Calculated properties

Compound; Symmetry; Method; Result
Ag15In4Sn; P4/mmm, #123; DFT (r2SCAN); "first-neighbor distance r(Ag–In) 2.96 angstrom; first-neighbor distance r(Ag–Sn) 2.96 angstrom"
Cs2SnI6 double perovskite; -; r2SCAN+rVV10; "first-neighbor distance r(Sn–I) 2.87 angstrom; first-neighbor distance r(Cs–I) 4.11 angstrom"
Zr2CuGa3; P63/mmc, #194; DFT (r2SCAN); "first-neighbor distance r(Cu–Ga) 2.57 angstrom; shortest Zr–Zr distance 2.98 angstrom"
FrRb4I5; R-3m, #166; r2SCAN+rVV10; "first-neighbor distance r(Rb–I) 3.66 angstrom; first-neighbor distance r(Fr–I) 3.88 angstrom"
CaCd2Cl6; R3, #146; r2SCAN+rVV10; "first-neighbor distance r(Cd–Cl) 2.60 angstrom; first-neighbor distance r(Ca–Cl) 2.70 angstrom"
Cs2P; P-1, #2; r2SCAN+rVV10; "shortest P–P distance 2.19 angstrom; first-neighbor distance r(Cs–P) 3.46 angstrom"
V2MnGe; Ama2, #40; DFT (r2SCAN); "first-neighbor distance r(V–Mn) 2.33 angstrom; shortest V–V distance 2.35 angstrom; first-neighbor distance r(Mn–Ge) 2.62 angstrom"
BaAgAmS3; C2/m, #12; r2SCAN+rVV10; "first-neighbor distance r(Ag–S) 2.59 angstrom; first-neighbor distance r(Am–S) 2.77 angstrom; first-neighbor distance r(Ba–S) 3.08 angstrom"
Cs2MnNp2S6; C2/m, #12; r2SCAN+rVV10; "first-neighbor distance r(Mn–S) 2.65 angstrom; first-neighbor distance r(Np–S) 2.70 angstrom; first-neighbor distance r(Cs–S) 3.46 angstrom"
Pb3Se2At2; C2/m; r2SCAN+rVV10; "first-neighbor distance r(Pb–Se) 2.90 angstrom; first-neighbor distance r(Pb–At) 3.29 angstrom"
AcCH; C2/m; DFT (r2SCAN); "shortest C–C distance 1.30 angstrom; first-neighbor distance r(Ac–H) 2.55 angstrom"
Mg5SnO4(BO3)2; C2/m; DFT (r2SCAN); "first-neighbor distance r(B–O) 1.37 angstrom; first-neighbor distance r(Mg–O) 1.96 angstrom; first-neighbor distance r(Sn–O) 2.00 angstrom"
Li4P4O8N4H4·4H2O; P-1, #2; DFT (r2SCAN); "first-neighbor distance r(O–H) 0.98 angstrom; first-neighbor distance r(N–H) 1.02 angstrom; first-neighbor distance r(P–O) 1.50 angstrom; first-neighbor distance r(Li–O) 1.90 angstrom"
DyErCu2O2Se2; P4mm; DFT (r2SCAN); "first-neighbor distance r(Er–O) 2.21 angstrom; first-neighbor distance r(Dy–O) 2.23 angstrom; first-neighbor distance r(Cu–Se) 2.50 angstrom"
Mg3P2; P-3m1, #164; DFT (r2SCAN); first-neighbor distance r(Mg–P) 2.52 angstrom
ordered Tl2Ge0.5Si0.5Se3; P1, #1; r2SCAN+rVV10; "first-neighbor distance r(Si–Se) 2.23 angstrom; first-neighbor distance r(Ge–Se) 2.31 angstrom; first-neighbor distance r(Tl–Se) 3.06 angstrom"
LaMg3; Fm-3m; DFT (r2SCAN); "first-neighbor distance r(La–Mg) 3.25 angstrom; shortest Mg–Mg distance 3.25 angstrom"
Ba4SrMn2O9; P321; r2SCAN+U; "first-neighbor distance r(Mn–O) 1.88 angstrom; first-neighbor distance r(Sr–O) 2.44 angstrom; first-neighbor distance r(Ba–O) 2.72 angstrom"
TaNiRhCu; I-4m2, #119; DFT (r2SCAN); "first-neighbor distance r(Ni–Cu) 2.64 angstrom; first-neighbor distance r(Ta–Ni) 2.64 angstrom; first-neighbor distance r(Ta–Rh) 2.64 angstrom"
Y4PdAg3; Pmm2, #25; DFT (r2SCAN); "first-neighbor distance r(Y–Pd) 2.90 angstrom; shortest Ag–Ag distance 2.95 angstrom; first-neighbor distance r(Pd–Ag) 2.96 angstrom; first-neighbor distance r(Y–Ag) 2.99 angstrom"
Fe3Ga; Immm, #71; DFT (r2SCAN); "shortest Fe–Fe distance 2.45 angstrom; first-neighbor distance r(Fe–Ga) 2.53 angstrom"
Ag5S2F2; C2/m, #12; DFT (r2SCAN); "first-neighbor distance r(Ag–F) 2.22 angstrom; first-neighbor distance r(Ag–S) 2.41 angstrom"
Pt5Au3; Pmmm, #47; DFT (r2SCAN); "shortest Pt–Pt distance 2.77 angstrom; shortest Au–Au distance 2.81 angstrom"
Ca3LaIn4; R-3m, #166; DFT (r2SCAN); "first-neighbor distance r(Ca–In) 3.31 angstrom; first-neighbor distance r(La–In) 3.36 angstrom"